WCl5 on monoclinic HfO2(001) after fluorination to 7.6 bridging F per square nanometre, not dissociated, surface concentration 0.95E14 cm-2 / rev-vdW-DF2//r2SCAN+rVV10 (remark: not checked against measurements; one of several forms of this termination; the surface is metastable, as it has a lower form) / electronic adsorption energy ΔE_ads, exothermic negative: -1.37 eV
Ru(CH2CHCHCH2)(PhEt) adsorbed on Ru(0001) precovered with 1.3 PhEt per nm², 1.59 nm² cell, PhEt: ethylbenzene / r2SCAN+rVV10//rev-vdW-DF2 (remark: the same calculation in rev-vdW-DF2 missed its lab check on clean surfaces) / adsorbate binding energy (negative = attractive): -3.02 eV / ΔE_ads relative to the clean surface (positive = weaker adsorption): 0.89 eV